First-principles data

HSE06 predicts that BaLaMn2S5 (space group P4/mmm, tetragonal) (at 2 GPa) has a net magnetization of 1.00 μB/atom.
HSE06 predicts that NaBSe2 (space group I-42d, tetragonal) has a calculated energy gap of 3.42 eV.
r²SCANh predicts that Zr2N2Te (space group Immm, orthorhombic) (+1% biaxial strain in the (001) plane) has a strong-absorption onset (α = 10 μm⁻¹) of 3.012 eV, a reflectivity at 589 nm of 27.37 %, a real part of the complex refractive index at 589 nm of 3.193, a k (589 nm) of 0.048, a real part of the complex refractive index at 193 nm of 2.032 and a k (193 nm) of 1.532.
r2SCAN predicts that GeMg4O5 (space group I4/mmm, tetragonal) has a lattice parameter a of 3.063 angstrom, a lattice parameter c of 21.77 angstrom, a mass density of 4.062 g cm⁻³, an average nearest-neighbor distance ⟨d_NN⟩ of 2.084 angstrom, a shortest bond length from Mg to its first coordination sphere of 2.055 angstrom and a longest center-to-vertex distance in the Mg coordination polyhedron of 2.320 angstrom.
BEEF-vdW predicts that Al3Ni4 (space group I4/mmm, tetragonal) has a formation energy per atom of -0.42 eV per atom.
HSE06+D3(BJ) gives C5H8F4N2O (space group C2/c, monoclinic) (+1.5% biaxial strain in the (001) plane, other dimensions held) a calculated energy gap of 6.43 eV.
PBEsol gives Al2Ge2O7 (space group P4_32_12, tetragonal) (remark: without LO-TO splitting) a highest optical phonon frequency at Γ of 930 cm-1.
PBEsol gives Ni4V2Ge5 (space group Ibam, orthorhombic) (+2% uniaxial strain along [100]) a near-Fermi-level density of states (DOS, window half-width ≈ 0.4 eV) of 0.705 states/eV per atom, a strain energy per atom of 3.221 meV per atom and a longitudinal stress in uniaxial tension (+) or compression (−) of 3.770 GPa.
r2SCAN gives HgAsP (space group R3m, rhombohedral) a reciprocal of the direction-averaged inverse hole effective mass of 0.389 mₑ.
rev-vdW-DF2 gives TiMnTe4 (space group C2/m, monoclinic) (+0.8% biaxial strain in the (100) plane) a near-Fermi-level density of states (DOS, window half-width ≈ 0.2 eV) of 0.625 states/eV per atom, a spin polarization near the Fermi level of 11.57 %, a largest atomic spin magnetic moment of 3.001 Bohr magnetons, a strain energy per atom of 0.465 meV per atom and a mean in-plane stress σ_∥ (positive = tensile) of 0.356 GPa.
r2SCAN predicts that SrCoRh4P2 (space group Immm) has an average volume per atom of 15.1 Å³ per atom.
optB88-vdW gives CsBH2F2 (space group P-4m2) (Pmm2 order with 0% unlike pairs) a calculated energy gap of 5.38 eV.
EAM (force field) gives Pt2Al (space group Pnma, orthorhombic) (remark: doubtful: it relaxed to a cell whose proportions differ from the given one's by over 8%) an average volume per atom of 15.0 Å³ per atom.
HSE06 predicts that AuPd2CuSn2 (space group P3m1, trigonal) (remark: without LO-TO splitting) has a highest optical phonon frequency at Γ of 172 cm-1.
PET-OMat-S+D3(BJ) (machine-learned potential) predicts that C7H6N4S (space group P-1) (at 1 GPa) (remark: without LO-TO splitting) has a highest optical phonon frequency at Γ of 3084 cm-1.
r²SCAN+D3(BJ) predicts that C10H4N2S2 (space group P-1, triclinic) (-1% biaxial strain in the (010) plane) (remark: doubtful) has a m_e* of 1.97 mₑ.